Q: What does HSE06 hybrid DFT give for LiYSe2 (lithium yttrium selenide) (#141)?
A: The theoretical minimum vertical band gap is 2.428 eV.

Task: estimate the HSE06 hybrid DFT result for intermetallic IrRh2 (#139).
Answer: ΔHf -0.01 eV per atom

Q: What does r2SCAN meta-GGA give for NbVO5 (Ama2) (+1.2% biaxial strain in the (001) plane)?
A: The strain energy per atom is 0.985 meV per atom and the average in-plane stress (σxx + σyy)/2 (tensile > 0) is 0.653 GPa.

Task: estimate the DFT-LDA result for Sr2SbI (#166).
Answer: ΔHf -1.52 eV per atom

Q: What does DFT (PBEsol) give for CsIF6 (#148) (remark: doubtful: two programs disagree under PBEsol)?
A: The polycrystalline Poisson's ratio ν (Hill average) is 0.240 and the longitudinal acoustic velocity (polycrystalline average) is 2.020 km/s.

Task: estimate the DFT (PBEsol) result for intermetallic Sc4ZrRh (#123) (remark: doubtful).
Answer: (ρλ)_c 19.77 10⁻¹⁶ Ω m²

Task: estimate the r2SCAN meta-GGA result for MoN2 (molybdenum nitride) (#194) (under uniaxial strain of +2.4% in the [11-20] direction) (remark: without LO-TO splitting).
Answer: highest Γ-point phonon frequency 1121 cm^-1

Task: estimate the r2SCAN meta-GGA result for Hg6Se5S (#5) (remark: doubtful: it includes the strain energy of another functional's geometry).
Answer: ΔHf -0.23 eV per atom

Task: estimate the HSE06 hybrid DFT result for Li6YLuAs4 (lithium yttrium lutetium arsenide) (#12) (biaxially strained by +3% in the (100) plane).
Answer: average volume per atom 17.9 Å3/atom

Q: What does Stillinger-Weber (force field) give for Zn3HgS3Se (#6)?
A: The elastic Debye temperature θD is 269.2 K.

Q: What does HSE06 hybrid DFT give for Sr2NiCuSb2 (P-6m2) (+2.4% biaxial strain in the (0001) plane)?
A: The average volume per atom is 26.7 Å3/atom.

Q: What does SevenNet-0 (machine-learned potential) give for Rb3La3S3Te2Se (#8)?
A: The wavenumber of the lowest-lying optical phonon at the Brillouin zone centre (negative if imaginary) is 43.33 cm^-1.

Q: What does DFT (PBEsol) give for LaY2NC2 (#164)?
A: The average volume per atom is 16.5 Å3/atom.

Task: estimate the r2SCAN+D3(BJ)-ATM result for SrInAlTe2Se2 (#30).
Answer: hole effective mass mh* harmonically averaged over directions 0.785 m₀, maximum zone-centre phonon frequency ω_max of the modelled cell 361.6 cm^-1 and E_mix (ref. SrInAlTe4 and SrInAlSe4, both P4/nbm) 19.88 meV per atom

Task: estimate the HSE06 hybrid DFT result for intermetallic Ti3RuAl3Sn2 (#189).
Answer: density of states within about 0.2 eV of the Fermi energy 0.442 states/eV per atom

Q: What does CHGNet 0.3.0 (machine-learned potential) give for Na2Fe2OTe2 (I4/mmm) (on the lattice of Na2Fe2OSe2) (remark: without LO-TO splitting)?
A: The highest Γ-point phonon frequency is 414 cm^-1.